{"formula": "Y2CuZn16", "sg": "R3m", "xc": "DFT-r2SCAN", "imaginary part of the interband dielectric function at 0.5 eV": 129, "imaginary part of the interband dielectric function at 0.75 eV": 63, "imaginary part of the interband dielectric function at 1 eV": 37, "imaginary part of the interband dielectric function at 1.25 eV": 27, "imaginary part of the interband dielectric function at 1.5 eV": 25, "imaginary part of the interband dielectric function at 2 eV": 22}
{"formula": "La2Rh3CuAl4", "sg": "P-4m2", "xc": "DFT-r2SCAN", "imaginary part of the interband dielectric function at 0.5 eV": 80, "imaginary part of the interband dielectric function at 0.75 eV": 49, "imaginary part of the interband dielectric function at 1 eV": 39, "imaginary part of the interband dielectric function at 1.25 eV": 27, "imaginary part of the interband dielectric function at 1.5 eV": 20, "imaginary part of the interband dielectric function at 2 eV": 15}
{"formula": "monoclinic Rh3Zn8", "sg": "C2/m, #12", "xc": "DFT-r2SCAN", "imaginary part of the interband dielectric function at 3 eV": 11, "imaginary part of the interband dielectric function at 5 eV": 8.5}
{"formula": "orthorhombic BaIn4Sn2", "sg": "Cmmm, #65", "xc": "DFT-r2SCAN", "imaginary part of the interband dielectric function at 3 eV": 15, "imaginary part of the interband dielectric function at 5 eV": 2.6}
{"formula": "monoclinic Y4BiTe2Se", "sg": "P2/m, #10", "xc": "r²SCAN+rVV10", "imaginary part of the interband dielectric function at 0.5 eV": 31, "imaginary part of the interband dielectric function at 0.75 eV": 16, "imaginary part of the interband dielectric function at 1 eV": 19, "imaginary part of the interband dielectric function at 1.25 eV": 11, "imaginary part of the interband dielectric function at 1.5 eV": 6.9, "imaginary part of the interband dielectric function at 2 eV": 5.4}
{"formula": "tetragonal Fe2Al", "sg": "I41/amd, #141", "xc": "DFT-r2SCAN", "imaginary part of the interband dielectric function at 0.5 eV": 86, "imaginary part of the interband dielectric function at 0.75 eV": 53, "imaginary part of the interband dielectric function at 1 eV": 35, "imaginary part of the interband dielectric function at 1.25 eV": 29, "imaginary part of the interband dielectric function at 1.5 eV": 24, "imaginary part of the interband dielectric function at 2 eV": 16}
{"formula": "hexagonal Y3Mg3PtCuGa", "sg": "P-6, #174", "xc": "DFT-r2SCAN", "imaginary part of the interband dielectric function at 3 eV": 7.8, "imaginary part of the interband dielectric function at 5 eV": 6.7}
{"formula": "hexagonal Y3Ir2In3", "sg": "P-62m, #189", "xc": "DFT-r2SCAN", "imaginary part of the interband dielectric function at 3 eV": 12, "imaginary part of the interband dielectric function at 5 eV": 6.8}
{"formula": "Y2Pd3PtAl2", "sg": "P3m1", "xc": "DFT-r2SCAN", "imaginary part of the interband dielectric function at 0.5 eV": 104, "imaginary part of the interband dielectric function at 0.75 eV": 45, "imaginary part of the interband dielectric function at 1 eV": 24, "imaginary part of the interband dielectric function at 1.25 eV": 16, "imaginary part of the interband dielectric function at 1.5 eV": 14, "imaginary part of the interband dielectric function at 2 eV": 7.9}
{"formula": "hexagonal MgCu2", "sg": "P63/mmc, #194", "xc": "DFT-r2SCAN", "imaginary part of the interband dielectric function at 3 eV": 6.0, "imaginary part of the interband dielectric function at 5 eV": 4.2}
{"formula": "hexagonal Ba3CrN3", "sg": "P63/m, #176", "xc": "DFT-r2SCAN", "imaginary part of the interband dielectric function at 3 eV": 2.6, "imaginary part of the interband dielectric function at 5 eV": 8.0}
{"formula": "hexagonal TiFe6Sn6", "sg": "P6/mmm, #191", "xc": "DFT-r2SCAN", "imaginary part of the interband dielectric function at 3 eV": 18, "imaginary part of the interband dielectric function at 5 eV": 11}
{"formula": "rhombohedral Zr2WMn3", "sg": "R-3m, #166", "xc": "DFT-r2SCAN", "imaginary part of the interband dielectric function at 3 eV": 19, "imaginary part of the interband dielectric function at 5 eV": 12}
{"formula": "Sc4AsPS2", "sg": "P2/m", "xc": "DFT-r2SCAN", "imaginary part of the interband dielectric function at 0.5 eV": 4.3, "imaginary part of the interband dielectric function at 0.75 eV": 3.3, "imaginary part of the interband dielectric function at 1 eV": 1.9, "imaginary part of the interband dielectric function at 1.25 eV": 1.4, "imaginary part of the interband dielectric function at 1.5 eV": 1.9, "imaginary part of the interband dielectric function at 2 eV": 4.6}
{"formula": "Sr4LaTe5", "sg": "I4/mmm", "xc": "r²SCAN+rVV10", "imaginary part of the interband dielectric function at 0.5 eV": 2.6, "imaginary part of the interband dielectric function at 0.75 eV": 6.5, "imaginary part of the interband dielectric function at 1 eV": 1.2, "imaginary part of the interband dielectric function at 1.25 eV": 2.1, "imaginary part of the interband dielectric function at 1.5 eV": 1.7, "imaginary part of the interband dielectric function at 2 eV": 0.44}
{"formula": "Y2Ru2Zn3", "sg": "C2/m", "xc": "DFT-r2SCAN", "imaginary part of the interband dielectric function at 0.5 eV": 65, "imaginary part of the interband dielectric function at 0.75 eV": 43, "imaginary part of the interband dielectric function at 1 eV": 33, "imaginary part of the interband dielectric function at 1.25 eV": 25, "imaginary part of the interband dielectric function at 1.5 eV": 27, "imaginary part of the interband dielectric function at 2 eV": 19}
{"formula": "orthorhombic La3Ge3Si", "sg": "Imm2, #44", "xc": "DFT-r2SCAN", "imaginary part of the interband dielectric function at 3 eV": 17, "imaginary part of the interband dielectric function at 5 eV": 8.6}
{"formula": "bcc elemental lead", "xc": "DFT-r2SCAN", "imaginary part of the interband dielectric function at 0.5 eV": 17, "imaginary part of the interband dielectric function at 0.75 eV": 14, "imaginary part of the interband dielectric function at 1 eV": 17, "imaginary part of the interband dielectric function at 1.25 eV": 17, "imaginary part of the interband dielectric function at 1.5 eV": 14, "imaginary part of the interband dielectric function at 2 eV": 14}
{"formula": "Ba2Zn7Ga", "sg": "P-4m2", "xc": "DFT-r2SCAN", "imaginary part of the interband dielectric function at 3 eV": 8.8, "imaginary part of the interband dielectric function at 5 eV": 4.4}
{"formula": "orthorhombic La3Cu4Sn2Ge2", "sg": "Immm, #71", "xc": "DFT-r2SCAN", "imaginary part of the interband dielectric function at 3 eV": 16, "imaginary part of the interband dielectric function at 5 eV": 9.7}
{"formula": "hexagonal ZrCuP", "sg": "P-6m2, #187", "xc": "DFT-r2SCAN", "imaginary part of the interband dielectric function at 0.5 eV": 67, "imaginary part of the interband dielectric function at 0.75 eV": 46, "imaginary part of the interband dielectric function at 1 eV": 36, "imaginary part of the interband dielectric function at 1.25 eV": 29, "imaginary part of the interband dielectric function at 1.5 eV": 24, "imaginary part of the interband dielectric function at 2 eV": 19}
{"formula": "monoclinic Cu7Zn3", "sg": "C2/m, #12", "xc": "DFT-r2SCAN", "imaginary part of the interband dielectric function at 0.5 eV": 34, "imaginary part of the interband dielectric function at 0.75 eV": 9.6, "imaginary part of the interband dielectric function at 1 eV": 5.0, "imaginary part of the interband dielectric function at 1.25 eV": 3.0, "imaginary part of the interband dielectric function at 1.5 eV": 1.9, "imaginary part of the interband dielectric function at 2 eV": 1.9}
{"formula": "orthorhombic CuSb2", "sg": "Pnnm, #58", "xc": "DFT-r2SCAN", "imaginary part of the interband dielectric function at 3 eV": 11, "imaginary part of the interband dielectric function at 5 eV": 6.0}
{"formula": "tetragonal Sr2Pd3SnGe4", "sg": "P-4m2, #115", "xc": "DFT-r2SCAN", "imaginary part of the interband dielectric function at 3 eV": 9.9, "imaginary part of the interband dielectric function at 5 eV": 7.1}